First-principles data

rhombohedral calcium lanthanum yttrium telluride CaLa4Y3Te8 (R-3m, rhombohedral) was studied in r2SCAN+rVV10, where its Re(ε) at 633 nm equals -0.51 and its ε″(633 nm) equals 3.4.
tetragonal Ge2IrSiSr (I4mm, tetragonal) was studied in DFT (r2SCAN), where its Re(ε) at 633 nm equals -10 and its ε″(633 nm) equals 16.